DFT results

According to r2SCAN+rVV10, rhombohedral KNdS₂(10-14) covered by hexagonal Tc(10-10) (remark: this method failed a lab check: work of separation) has a work of separation of 1.86 J m-2. At the HSE06 level, NiGe(001)/Ge(001) interface with interstitial F (incorporated dose: 1.03x10^14 at/cm2) (remark: another sort of site lies lower; the Fermi level reaches a band edge; a coarse k-mesh; an idealized interface; the same calculation in r2SCAN failed its lab check) shows a change in electron barrier height upon doping of 0.02 eV. At the r2SCAN level, the a-Al₂O₃–ZrSi₃ interface (remark: a learned potential made the glass) shows a separated-electrode WF of 4.300 eV and an unrelaxed work of separation of 1.174 J m-2. At the r2SCAN with HSE06 band edges level, RhGe/InP(001) (remark: this method failed a lab check: a barrier's change between two contacts on one III–V crystal; this method failed a lab check: a barrier's change between two nitrides or other such compounds on Si or Ge) shows an electron injection barrier of 0.45 eV and a hole injection barrier of 0.89 eV. According to r2SCAN with HSE06 band edges, NiSi/3C-SiC(110) (remark: this method failed its lab check) has an electron injection barrier of 0.76 eV and a hole injection barrier of 1.46 eV. At the r2SCAN level, the a-HfO₂–largely disordered AuSc interface, with 4.5 O/nm² at the interface (remark: a learned potential made the glass) shows a separated-electrode WF of 3.645 eV. At the r2SCAN+rVV10 level, hexagonal NbB₂(10-11) covered by hexagonal V₂AlC(0001) shows a work of separation of 4.59 J m-2, a shortest distance across the interface of 2.16 Å and a work function difference (V₂AlC minus NbB₂) of 0.43 eV. At the r2SCAN+rVV10 level, orthorhombic BaPdS₂(010) covered by tetragonal ZrH₂(101) shows a shortest distance across the interface of 2.63 Å and a dipole potential step across the interface of 0.87 eV. According to r2SCAN, the a-HfO₂–crystalline Ni interface, with 7 O/nm² at the interface (remark: a learned potential made the glass; this method failed its lab check) has a metal gate effective work function of 6.073 eV. At the r2SCAN level, crystalline ZrC on amorphous Al2O3 (remark: a learned potential made the glass; this method failed its lab check) shows a metal gate effective work function of 4.607 eV. At the r2SCAN+rVV10 with HSE06 band edges level, the tetragonal CdGeAs₂(110)/cubic HoN(100) interface (remark: 4f levels left out) shows a hole barrier from CdGeAs₂ into HoN of 0.13 eV and an electron barrier from HoN into CdGeAs₂ of -0.24 eV. At the r2SCAN with HSE06 band edges level, TiSi/AlSb(001) (remark: this method failed a lab check: a barrier's change between two contacts on one III–V crystal; this method failed a lab check: a barrier's change between two nitrides or other such compounds on Si or Ge) shows an electron injection barrier of 0.84 eV and a hole injection barrier of 0.73 eV. At the r2SCAN level, the a-HfO₂–NbPb interface (remark: a learned potential made the glass) shows a separated-electrode WF of 4.075 eV and an unrelaxed work of separation of 0.356 J m-2. According to r2SCAN+rVV10, Cu(001) deposited on TaN(001) (rock salt type) has an equilibrium wetting angle θeq of 77 degrees and an interlayer distance at the interface of 2.27 Å. At the r2SCAN+rVV10 level, orthorhombic InBr(010) covered by rhombohedral Ti₈C₅(0001) (remark: this method failed a lab check: work of separation) shows a work of separation of 2.36 J m-2. According to r2SCAN, ZrRuSi on InAlAs2(110) has an interfacial energy of 1.00 J m-2.